Simulation summary

Compound  Symmetry  System  Theory  Remark  Result
trigonal Cs3RbK2Sb2  P3m1  Ba on the K site (site 1 of 2), 1/8 substitution  DD-r2SCANH  doubtful  calculated widest band gap in the vicinity of the Fermi level 0.422 eV; calculated HOMO-LUMO gap 0.422 eV; M_tot per cell 1 μB
Mg2Cd3Te5  R3m  (11-20) surface, 9.2 Å film  r²SCAN  -  E_surf 0.3 J m-2
tetragonal Na2CdSiS4  I-42m  -  AM05  -  E_f -0.9 eV atom⁻¹
tetragonal Ti4NbVSi4  P4/m  -  PET-MAD-S 1.6 (machine-learned potential)  -  K0 148 GPa